Q: What does a switching path (energies and Berry phases in r²SCAN) give for rhombohedral cesium lead trifluoride?
A: The ideal switching field is 23.5 MV/cm.

Task: estimate the PBEsol, fully quasi-harmonic result for CaN2Ta (R-3m, rhombohedral).
Answer: mean linear thermal expansion at 300 K in the full quasi-harmonic approximation by PBEsol 9.1 10⁻⁶/K

Task: estimate the r2SCAN result for rhodium sesquisulfide (R-3, rhombohedral).
Answer: density 5.77 g/cm³ and cohesive energy 4.50 eV/atom
Measurements on Rh2S3 (Pbcn) find a cohesive energy of 4.61 eV per atom. Measurements on Rh2S3 (orthorhombic, Pbcn) find a density of 6.4 g/cm³.

Task: estimate the r²SCAN+rVV10 result for SrMg5As4 (P2/m).
Answer: formation energy -0.93 eV per atom

Q: What does PBE give for CaIn2Sn2 (Cmmm, orthorhombic) (wavelength: 300, thickness: 10)?
A: The chroma C* is 3, the share of sunlight that a flat surface absorbs is 17 %, the transmittance of daylight through a film 10 nm thick is 20 %, the width of the hyperbolic range of photon energy is 0.00 eV and the contrast of the reflectance between polarisations at 300 nm is 2 points.

Q: What does a calculation of effective masses (r²SCAN on HSE06's structure, without spin-orbit coupling) give for gallium orthophosphate (I-4, tetragonal)?
A: The mean hole mass is 13.20 mₑ, the density-of-states mass of the electrons is 0.56 mₑ, the electron mass in the lightest direction is 0.54 mₑ, the electron mass in the heaviest direction is 0.58 mₑ, the electrons' distance to the next band at their edge is 3.90 eV and the density-of-states mass of the holes is 22.31 mₑ.

Q: What does r2SCAN give for Ba2LiMg2N3 (P63/mmc, hexagonal)?
A: The density is 4.79 g/cm³, the energy above competing phases is 147 meV/atom and the cohesive energy is 3.52 eV/atom.

Task: estimate the r²SCAN with independent particles and HSE06's gap result for AgLaSe2 (P21/c, monoclinic) (gap: HSE06, wavelength: 589, thickness: 500).
Answer: electronic permittivity by independent particles 8.09

Q: What does HSE06, of the electrons alone, at long wavelengths give for cubic double perovskite BiF6NaRb2?
A: The birefringence is 0.000 and the refractive index is 1.466.

Task: estimate the r2SCAN result for BCl2KO3Zn2 (R32, rhombohedral).
Answer: computed least direct gap 4.76 eV

Task: estimate the r2SCAN result for CsP2 (P21/m, monoclinic).
Answer: volume 37.6 Å³ per atom

Q: What does PBE give for BiPdTe3 (R3m, rhombohedral)?
A: The formation energy is -0.21 eV per atom.

Q: What does r2SCAN give for yttrium metaborate (P63/m, hexagonal)?
A: The magnetic moment is 0.00 μB per atom.

Q: What does PBEsol give for Rh2Sb2Sr (I4/mmm, tetragonal)?
A: The volume is 22.3 Å³ per atom.

Task: estimate the r²SCAN+rVV10 result for C2I8Y5 (C2/m, monoclinic).
Answer: density 5.19 g/cm³, energy above competing phases 41 meV/atom, cohesive energy 4.61 eV/atom and states at Fermi level 0.21 per eV per atom

Q: What does r²SCAN+rVV10 give for KPo2Yb (P-3m1, trigonal)?
A: The formation energy is -1.21 eV per atom.

Q: What does r²SCAN+rVV10 give for MoSeS (R3m)?
A: The formation energy is -0.87 eV per atom.

Q: What does r²SCAN+D4 give for tungsten(VI) oxide (P6mm, hexagonal)?
A: The formation energy is -2.31 eV per atom.
When WO3 (monoclinic, P21/c) is measured, the formation enthalpy is -842.7 kJ/mol (298 K).

Q: What does r2SCAN give for Au2CaPd4Y (P4/mmm, tetragonal)?
A: The energy above competing phases is -1 meV/atom and the states at Fermi level is 0.17 per eV per atom.

Q: What does PBEsol, from the optical spectrum give for InLiZn (P-6m2, hexagonal) (wavelength: 300, thickness: 10)?
A: The plasma energy of the free electrons is 6.52 eV.

Q: What does r2SCAN give for huntite-type Al3B4O12Sm (temperature: 300)?
A: The lattice thermal conductivity in its best direction at 300 K by the Boltzmann equation in r2SCAN is 10.41 W/(m K), the mean lattice thermal conductivity with one isotope of each element at 300 K by the Boltzmann equation in r2SCAN is 10.46 W/(m K), the share of the heat-carrying phonons' scattering that is by four-phonon collisions at 300 K by the Boltzmann equation in r2SCAN is 7 %, the free path beyond which half of the heat is carried at 300 K by the Boltzmann equation in r2SCAN is 23.1 nm, the lattice thermal conductivity along a at 300 K by the Boltzmann equation in r2SCAN is 10.41 W/(m K) and the lattice thermal conductivity along b at 300 K by the Boltzmann equation in r2SCAN is 10.41 W/(m K).

Q: What does PBEsol give for a (111) slab of CRu3Ta (Pm-3m, cubic)?
A: The surface energy is 2.23 J/m².

Task: estimate the r2SCAN result for Pt2Rb (Fd-3m, cubic).
Answer: magnetic moment 0.00 μB per atom

Task: estimate the r2SCAN result for H7K4P3 (R3, rhombohedral).
Answer: formation energy -0.31 eV per atom

Q: What does r²SCAN+D4 give for O4PtU (Immm, orthorhombic)?
A: The density is 9.12 g/cm³ and the energy above competing phases is 64 meV/atom.

Q: What does r²SCAN, of the electrons alone, at long wavelengths give for cubic potassium cesium antimonide?
A: The birefringence is 0.000 and the refractive index is 2.470.
As measured, CsK2Sb (Fm-3m) has a refractive index of 2.34 (at 405 nm).

Q: What does a calculation of effective masses (r²SCAN on HSE06's structure, without spin-orbit coupling) give for stannite CZGS (I-42m, tetragonal)?
A: The mean hole mass is 0.86 mₑ, the density-of-states mass of the electrons is 0.19 mₑ, the electron mass in the lightest direction is 0.19 mₑ, the electron mass in the heaviest direction is 0.22 mₑ, the electrons' distance to the next band at their edge is 1.41 eV and the density-of-states mass of the holes is 1.66 mₑ.

Q: What does r²SCAN+rVV10 give for GaAlSb2 (P3m1)?
A: The volume is 28.8 Å³ per atom.

Task: estimate the GW (G0W0 from r²SCAN) result for As3H7O18SiTa2 (P1, triclinic).
Answer: computed band gap 6.75 eV

Task: estimate the r²SCAN+rVV10 result for trigonal lithium hexafluorozirconate.
Answer: density 3.75 g/cm³, energy above competing phases 7 meV/atom and cohesive energy 5.34 eV/atom

Task: estimate the r2SCAN result for Bi2Ni2Y (P-3m1, trigonal).
Answer: density 9.44 g/cm³, energy above competing phases 204 meV/atom, cohesive energy 3.84 eV/atom and states at Fermi level 0.55 per eV per atom

Task: estimate the r2SCAN result for alpha-lanthanum metaborate.
Answer: magnetic moment 0.00 μB per atom